DFT results

| formula | symmetry | functional | density of states within about 0.2 eV of the Fermi level [states/eV per atom] | mean Fermi velocity [10⁵ m/s] |
|---|---|---|---|---|
| IrTe2 | P-3m1 | optB88-vdW | 0.670 | 4.968 |